Computed values

[r²SCAN] RuO(PO4) in C2/c: shear modulus = 67.5 GPa, Young's modulus = 161 GPa, Poisson ratio = 0.20, density = 4.32 g/cm³, hydrostatic bulk modulus = 58.8 GPa, universal anisotropy index = 3.7
[r2SCAN+rVV10] monoclinic VTe3 in P2_1/c: shear modulus = 17.5 GPa, Young's modulus = 44.1 GPa, Poisson ratio = 0.26, density = 6.30 g/cm³, hydrostatic bulk modulus = 27.0 GPa, universal anisotropy index = 2.9
[r²SCAN] cubic Tb6Mn23 in Fm-3m: shear modulus = 58.2 GPa, Young's modulus = 135 GPa, Poisson ratio = 0.16, density = 7.09 g/cm³, hydrostatic bulk modulus = 67.2 GPa, universal anisotropy index = 0.00
[r2SCAN+U] monoclinic CuCr2O5 in C2/c: shear modulus = 87.9 GPa, Young's modulus = 226 GPa, Poisson ratio = 0.29, density = 5.19 g/cm³, hydrostatic bulk modulus = 171 GPa, universal anisotropy index = 0.33